DFT results

At the r2SCAN level, an O atom (neighbours Ga at 1.83 Å (which has 4 O), Zn at 1.91 Å (2 O), Zn at 1.95 Å (4 O); 3.79 Å from the defect) at an O vacancy holding one H (charge 0; as H on metal; the missing O was bonded to 4 Zn; nearest metals Zn at 1.7 Å, Zn at 2.1 Å, Zn at 2.2 Å, Zn at 2.7 Å and Ga at 3.2 Å) in a-Ga-Zn-O (cation ratio Ga:Zn = 1:5) (remark: a learned potential made the glass; it may ionize in a larger cell; this form is never the stable one in HSE06) shows a net s spin on the atom (in its PAW sphere) of 0.008 electrons and a net p spin on the atom (in its PAW sphere) of 0.025 electrons.
According to HSE06 on r2SCAN geometries, an In atom (neighbours O at 2.05, 2.09, 2.10 and 2.16 Å; H at 1.97 Å; nearest metal Ga at 2.94 Å; 1.97 Å from the defect) at an O vacancy holding one H (charge 0; as H on metal; the missing O was bonded to 1 Ga and 2 Zn; nearest metals Ga at 1.7 Å, Zn at 1.8 Å, Zn at 1.8 Å, In at 3.1 Å and Zn at 3.5 Å) in reduced-density amorphous InGaZnO4 (ρ = 5.24 g cm⁻³) (remark: a learned potential made the glass; it may ionize in a larger cell; this form is never the stable one in HSE06) has a net s spin on the atom (in its PAW sphere) of 0.017 electrons, a net p spin on the atom (in its PAW sphere) of 0.019 electrons and a net d spin on the atom (in its PAW sphere) of 0.006 electrons.
At the LAK on r2SCAN geometries level, an O atom (neighbours Ga at 1.84 Å (which has 3 O), Ga at 1.87 Å (4 O), Ga at 1.94 Å (5 O); 2.93 Å from the defect) at an O vacancy holding one H (charge 0; as H on metal; the missing O was bonded to 2 Ga and 1 Zn; nearest metals Ga at 1.7 Å, Ga at 1.8 Å, Zn at 2.4 Å, Ga at 2.9 Å and Ga at 3.1 Å) in amorphous Ga-Zn oxide (Ga:Zn = 5:1) (remark: a learned potential made the glass; this form is never the stable one in HSE06) shows a net s spin on the atom (in its PAW sphere) of 0.005 electrons and a net p spin on the atom (in its PAW sphere) of 0.058 electrons.
At the HSE06 on r2SCAN geometries level, an H atom (neighbours Ga at 1.60 Å (which has 3 O), Zn at 1.85 Å (3 O); nearest O at 2.64 and 2.65 Å) at an O vacancy holding two H (charge +1; as one H on metal and a hydroxyl; the missing O was bonded to 2 Ga and 2 Zn; nearest metals Zn at 1.7 Å, Ga at 1.9 Å, Ga at 2.3 Å, Zn at 2.5 Å and Ga at 3.4 Å) in amorphous oxide with a metal composition of In:Ga:Zn = 1:3:2 (remark: a learned potential made the glass; it may ionize in a larger cell; this form is never the stable one in HSE06) shows a net s spin on the atom (in its PAW sphere) of 0.010 electrons.
According to HSE06 on r2SCAN geometries, an In atom (neighbours O at 2.06, 2.10, 2.31 and 2.32 Å; nearest metal Ga at 3.06 Å; 2.08 Å from the defect) at an O vacancy (charge +1; the missing O was bonded to 2 In and 1 Ga; nearest metals Ga at 1.9 Å, In at 2.1 Å, In at 2.4 Å, Ga at 3.0 Å and Ga at 3.4 Å) in a-In-Ga-O (cation ratio In:Ga = 1:2) (remark: a learned potential made the glass; this form is never the stable one in HSE06) has a net s spin on the atom (in its PAW sphere) of 0.073 electrons, a net p spin on the atom (in its PAW sphere) of 0.043 electrons and a net d spin on the atom (in its PAW sphere) of 0.007 electrons.
At the HSE06 on r2SCAN geometries level, an In atom (neighbours O at 2.02, 2.14, 2.15, 2.20 and 2.20 Å; nearest metal Zn at 2.85 Å; 2.49 Å from the defect) at an O vacancy (charge +1; the missing O was bonded to 1 In, 1 Ga and 2 Zn; nearest metals Ga at 1.8 Å, Zn at 2.2 Å, Zn at 2.3 Å, In at 2.5 Å and Zn at 3.5 Å) in amorphous oxide with a metal composition of In:Ga:Zn = 2:1:3 (remark: a learned potential made the glass; this form is never the stable one in HSE06) shows a net s spin on the atom (in its PAW sphere) of 0.003 electrons, a net p spin on the atom (in its PAW sphere) of 0.002 electrons and a net d spin on the atom (in its PAW sphere) of 0.003 electrons.
At the HSE06 on r2SCAN geometries level, an In atom (neighbours O at 2.07, 2.07, 2.09 and 2.13 Å; H at 2.28 Å; nearest metal Zn at 3.22 Å; 2.28 Å from the defect) at interstitial H (charge 0; as H on metal; nearest metals Zn at 1.7 Å, In at 2.3 Å, In at 2.5 Å, In at 3.1 Å and Zn at 3.2 Å) in amorphous In-Ga-Zn oxide (In:Ga:Zn = 5:1:6) (remark: a learned potential made the glass; the structure isn't a minimum in HSE06; this form is never the stable one in HSE06) shows a net s spin on the atom (in its PAW sphere) of -0.007 electrons, a net p spin on the atom (in its PAW sphere) of -0.003 electrons and a net d spin on the atom (in its PAW sphere) of 0.008 electrons.
According to LAK on r2SCAN geometries, an O atom (neighbours Ga at 1.83 Å (which has 4 O), Zn at 1.96 Å (3 O), In at 2.08 Å (6 O); 3.22 Å from the defect) at an O vacancy (charge +1; the missing O was bonded to 1 In, 1 Ga and 2 Zn; nearest metals Zn at 1.9 Å, Zn at 1.9 Å, Ga at 2.0 Å, In at 2.4 Å and In at 3.3 Å) in amorphous oxide with a metal composition of In:Ga:Zn = 2:3:1 (remark: a learned potential made the glass; the structure isn't a minimum in HSE06; this form is never the stable one in HSE06) has a net s spin on the atom (in its PAW sphere) of 0.006 electrons and a net p spin on the atom (in its PAW sphere) of 0.045 electrons.
According to LAK on r2SCAN geometries, a Ga atom (neighbours O at 1.89, 1.99, 2.01 and 2.02 Å; nearest metal Ga at 3.10 Å; 2.43 Å from the defect) with the most spin in its sphere at an O vacancy holding two H (charge +1; as one H on metal and a hydroxyl; the missing O was bonded to 3 Ga; nearest metals Ga at 1.9 Å, Ga at 1.9 Å, Ga at 2.5 Å, Ga at 3.3 Å and Ga at 3.5 Å) in amorphous-phase Ga2O3 (remark: a learned potential made the glass; this form is never the stable one in HSE06) has a net s spin on the atom (in its PAW sphere) of 0.192 electrons, a net p spin on the atom (in its PAW sphere) of 0.094 electrons and a net d spin on the atom (in its PAW sphere) of 0.006 electrons.
According to LAK on r2SCAN geometries, an H atom (neighbours Ga at 1.66 Å (which has 4 O), Zn at 1.78 Å (3 O); nearest O at 2.56 and 2.65 Å) at an O vacancy holding one H (charge 0; as H on metal; the missing O was bonded to 2 Ga and 1 Zn; nearest metals Zn at 1.9 Å, Ga at 2.0 Å, Ga at 2.0 Å, Zn at 2.5 Å and Ga at 3.3 Å) in a-Ga-Zn-O (cation ratio Ga:Zn = 1:2) (remark: a learned potential made the glass; it may ionize in a larger cell; this form is never the stable one in HSE06) has a net s spin on the atom (in its PAW sphere) of 0.013 electrons.
According to LAK on r2SCAN geometries, an O atom (neighbours In at 2.06 Å (which has 3 O), In at 2.14 Å (6 O), In at 2.18 Å (6 O); 3.71 Å from the defect) at an O vacancy (charge +1; the missing O was bonded to 4 In; nearest metals In at 2.1 Å, In at 2.2 Å, In at 2.3 Å, In at 2.7 Å and Ga at 3.6 Å) in a-In-Ga-O (cation ratio In:Ga = 2:1) (remark: a learned potential made the glass; this form is never the stable one in HSE06) has a net s spin on the atom (in its PAW sphere) of 0.003 electrons and a net p spin on the atom (in its PAW sphere) of 0.054 electrons.
At the LAK on r2SCAN geometries level, a Zn atom (neighbours O at 1.92, 1.97, 2.01 and 2.45 Å; nearest metal Zn at 2.93 Å; 3.8 Å from the defect) at an O vacancy holding one H (charge 0; as H on metal; the missing O was bonded to 2 Ga and 1 Zn; nearest metals Zn at 1.8 Å, Ga at 1.8 Å, Ga at 2.4 Å, Ga at 3.0 Å and Ga at 3.3 Å) in a-Ga-Zn-O (cation ratio Ga:Zn = 2:1) (remark: a learned potential made the glass; this form is never the stable one in HSE06) shows a net s spin on the atom (in its PAW sphere) of -0.004 electrons, a net p spin on the atom (in its PAW sphere) of -0.003 electrons and a net d spin on the atom (in its PAW sphere) of 0.001 electrons.
According to HSE06 on r2SCAN geometries, an In atom (neighbours O at 2.06, 2.16, 2.18 and 2.29 Å; nearest metal Zn at 3.00 Å; 2.11 Å from the defect) with the most spin in its sphere at an O vacancy (charge +1; the missing O was bonded to 3 In and 1 Zn; nearest metals Zn at 2.0 Å, In at 2.1 Å, In at 2.6 Å, In at 3.1 Å and Zn at 3.6 Å) in amorphous oxide with a metal composition of In:Ga:Zn = 4:2:3 (remark: a learned potential made the glass; it may ionize in a larger cell; this form is never the stable one in HSE06) has a net s spin on the atom (in its PAW sphere) of 0.102 electrons, a net p spin on the atom (in its PAW sphere) of 0.044 electrons and a net d spin on the atom (in its PAW sphere) of 0.010 electrons.
At the HSE06 on r2SCAN geometries level, an In atom (neighbours O at 2.11, 2.12, 2.17, 2.19 and 2.30 Å; nearest metal In at 3.17 Å; 7.27 Å from the defect) at an O vacancy holding one H (charge 0; as H on metal; the missing O was bonded to 2 In and 2 Zn; nearest metals In at 2.0 Å, Zn at 2.1 Å, In at 2.2 Å, Zn at 2.3 Å and Zn at 3.0 Å) in amorphous In-Zn oxide (In:Zn = 1:1) (remark: a learned potential made the glass; it may ionize in a larger cell; this form is never the stable one in HSE06) shows a net s spin on the atom (in its PAW sphere) of 0.004 electrons, a net p spin on the atom (in its PAW sphere) of 0.002 electrons and a net d spin on the atom (in its PAW sphere) of 0.000 electrons.
According to LAK on r2SCAN geometries, an In atom (neighbours O at 2.03, 2.08, 2.13, 2.19 and 2.29 Å; nearest metal In at 3.03 Å; 4.98 Å from the defect) at an O vacancy holding one H (charge 0; as H on metal; the missing O was bonded to 3 In and 1 Zn; nearest metals Zn at 2.1 Å, In at 2.1 Å, In at 2.2 Å, In at 2.4 Å and In at 3.4 Å) in a-In-Zn-O (cation ratio In:Zn = 5:1) (remark: a learned potential made the glass; it may ionize in a larger cell; this form is never the stable one in HSE06) has a net s spin on the atom (in its PAW sphere) of 0.000 electrons, a net p spin on the atom (in its PAW sphere) of 0.000 electrons and a net d spin on the atom (in its PAW sphere) of 0.003 electrons.
At the LAK on r2SCAN geometries level, an O atom (neighbours Ga at 1.90 Å (which has 3 O), Ga at 1.90 Å (4 O), In at 2.18 Å (5 O), In at 2.53 Å (6 O); 3.23 Å from the defect) at an O vacancy holding one H (charge 0; as H on metal; the missing O was bonded to 1 Ga and 3 Zn; nearest metals Zn at 1.7 Å, Ga at 1.8 Å, Zn at 2.0 Å, In at 3.2 Å and Ga at 3.5 Å) in amorphous oxide with a metal composition of In:Ga:Zn = 3:2:1 (remark: a learned potential made the glass; this form is never the stable one in HSE06) shows a net s spin on the atom (in its PAW sphere) of 0.004 electrons and a net p spin on the atom (in its PAW sphere) of 0.063 electrons.